{"formula": "diffusion of the pair of substitutional Ti and a vacancy on Cu sites in bulk θ-CuAl2", "xc": "r²SCAN", "remark": "not checked against measurements; the defect's lowest form includes an antisite, and might come apart; a path might leave an antisite behind", "migration barrier [eV]": 1.20}
{"formula": "TaN", "sg": "P-6m2", "case": "Cu migration by the interstitial mechanism", "xc": "PBEsol on r2SCAN geometries", "remark": "not checked against measurements; a lower path may be missing", "migration barrier (within the (001) plane) [eV]": 4.01, "upper bound on the migration barrier (in all three dimensions) [eV]": 5.14}
{"formula": "niobium", "sg": "Im-3m, #229", "case": "vacancy-mediated migration of Li, on the Nb sublattice, in a pair with one Nb vacancy", "xc": "RPBE on r2SCAN geometries", "remark": "not checked against measurements", "migration barrier (in all three dimensions) [eV]": 0.60, "top of the highest hop in which the guest moves (above the lowest guest-vacancy pair) [eV]": 0.30, "solute-vacancy binding energy (positive if they attract) [eV]": 0.21}
{"formula": "AlMo3", "sg": "Pm-3n, #223", "case": "vacancy-mediated migration of Co, on the Mo sublattice, in a pair with one Mo vacancy", "xc": "RPBE on r2SCAN geometries", "remark": "not checked against measurements; an upper bound; activation energies built on it missed their lab check", "migration barrier (along [001]) [eV]": 2.76, "upper bound on the migration barrier (in all three dimensions) [eV]": 2.90, "top of the highest hop in which the guest moves (above the lowest guest-vacancy pair) [eV]": 2.08}
{"formula": "diffusion of the pair of substitutional Si and a vacancy on Ti sites along the Σ5 (310)[001] symmetric tilt grain boundary in rock-salt TiN", "xc": "RPBE", "remark": "not checked against measurements", "migration barrier (along [001]) [eV]": 2.99, "migration barrier (along [1-30]) [eV]": 2.89, "migration barrier in the easiest direction minus the bulk's [eV]": -0.43, "migration barrier in the easiest direction minus the bulk's, plus the segregation energy [eV]": -1.58}
{"formula": "RuAl", "sg": "Pm-3m", "case": "Ru migration by the vacancy mechanism, self-diffusion", "xc": "RPBE on r2SCAN geometries", "remark": "not checked against measurements; activation energies built on it missed their lab check", "migration barrier (in all three dimensions) [eV]": 2.01}
{"formula": "rhodium aluminide", "sg": "Pm-3m, #221", "case": "vacancy-mediated migration of Co, on the Rh sublattice, in a pair with one Rh vacancy", "xc": "optB86b-vdW on r2SCAN geometries", "remark": "not checked against measurements; an upper bound; activation energies built on it missed their lab check", "migration barrier (in all three dimensions) [eV]": 3.38, "top of the highest hop in which the guest moves (above the lowest guest-vacancy pair) [eV]": 3.36}